Computed values

rhombohedral C₂NbV₂ [R-3m, rhombohedral]
functional: optB88-vdW
ΔHf: -0.58 eV per atom